Simulation summary

gaseous AlH(CF3), name: hydrido(trifluoromethyl)aluminium; B2GP-PLYP-D3(BJ)//ωB97X-D3(BJ) (remark: not checked against measurements); vertical ionization energy 8.60 eV; AIE (cation rearranges) 6.08 eV; VEA 1.31 eV; AEA 1.75 eV; anion vertical electron detachment energy (VEDE) 2.14 eV
gaseous GeHMe2, name: hydridodimethylgermanium; r2SCAN-D4//ωB97X-D3(BJ) (remark: not checked against measurements); vertical ionization energy 7.76 eV; ionization energy (adiabatic) 6.84 eV; VEA 0.48 eV; AEA 1.19 eV; anion vertical electron detachment energy (VEDE) 1.69 eV
gaseous InHCl, name: chlorohydridoindium; CCSD(T)//ωB97X-D3(BJ) (remark: not checked against measurements); vertical ionization energy 8.39 eV; ionization energy (adiabatic) 7.39 eV; VEA 1.76 eV; AEA 2.23 eV; anion vertical electron detachment energy (VEDE) 2.53 eV
gaseous GeMe3(NMe2), name: (dimethylamino)trimethylgermane; B2GP-PLYP-D3(BJ)//ωB97X-D3(BJ) (remark: not checked against measurements); vertical ionization energy 7.84 eV; ionization energy (adiabatic) 7.21 eV
gaseous ClO2F, name: fluorodioxochlorine; CCSD(T)//ωB97X-D3(BJ) (remark: not checked against measurements); vertical ionization energy 12.94 eV; adiabatic IP (cation fragments into a weakly bound complex) 12.34 eV; VEA 0.12 eV; adiabatic electron affinity EA_ad (pronounced bond stretching in the anion) 2.26 eV; VDE at the anion's greatly elongated equilibrium geometry 4.02 eV
gaseous Zn(iPr)2, name: diisopropylzinc; r2SCAN-D4//ωB97X-D3(BJ) (remark: this method's mean absolute error is over its lab check's limit); vertical ionization energy 7.74 eV
gaseous LaMeCl2, name: dichloro(methyl)lanthanum; CCSD(T)//ωB97X-D3(BJ) (remark: not checked against measurements); vertical ionization energy 8.97 eV; ionization energy (adiabatic) 8.12 eV; VEA 1.15 eV; AEA 1.23 eV; anion vertical electron detachment energy (VEDE) 1.32 eV
gaseous VCl3(OEt), name: trichloro(ethoxo)vanadium; PBE0-D3(BJ)//ωB97X-D3(BJ) (remark: not checked against measurements); vertical ionization energy 8.87 eV; ionization energy (adiabatic) 8.46 eV; VEA 2.59 eV; AEA 3.19 eV; anion vertical electron detachment energy (VEDE) 3.70 eV
gaseous HfCp2Me, name: bis(cyclopentadienyl)(methyl)hafnium; PBE0-D3(BJ)//ωB97X-D3(BJ) (remark: not checked against measurements); vertical ionization energy 5.63 eV; ionization energy (adiabatic) 5.59 eV
gaseous AlMe(NMe2), name: (dimethylamido)(methyl)aluminium; r2SCAN-D4//ωB97X-D3(BJ) (remark: not checked against measurements); vertical ionization energy 7.24 eV; ionization energy (adiabatic) 6.39 eV; VEA 0.52 eV; AEA 0.85 eV; anion vertical electron detachment energy (VEDE) 1.08 eV
gaseous Hf(NMe2), name: (dimethylamido)hafnium; PBE0-D3(BJ)//ωB97X-D3(BJ) (remark: not checked against measurements); vertical ionization energy 6.00 eV; ionization energy (adiabatic) 5.90 eV
gaseous BMeCl, name: chloro(methyl)boron; CCSD(T)//ωB97X-D3(BJ) (remark: not checked against measurements); vertical ionization energy 8.03 eV; VEA 0.30 eV; AEA 0.70 eV; anion vertical electron detachment energy (VEDE) 1.22 eV
gaseous SiMe2Cl2, name: dichlorodimethylsilane; ωB97M-V//ωB97X-D3(BJ) (remark: not checked against measurements); vertical ionization energy 10.84 eV; ionization energy (adiabatic) 10.23 eV
gaseous GaClBr2, name: dibromochlorogallium; PBE0-D3(BJ)//ωB97X-D3(BJ); vertical ionization energy 10.68 eV
gaseous LaCl2(OiPr), name: dichloro(isopropoxo)lanthanum; B2GP-PLYP-D3(BJ)//ωB97X-D3(BJ) (remark: not checked against measurements); vertical ionization energy 10.07 eV; ionization energy (adiabatic) 9.19 eV; VEA 0.95 eV; AEA 1.03 eV; anion vertical electron detachment energy (VEDE) 1.16 eV
gaseous Co(OAc), name: (acetato)cobalt; PBE0-D3(BJ)//ωB97X-D3(BJ) (remark: not checked against measurements); vertical ionization energy 7.40 eV; ionization energy (adiabatic) 7.15 eV; VEA 0.94 eV; AEA with rearrangement upon electron attachment 1.19 eV; vertical detachment energy of the isomerized anion 1.78 eV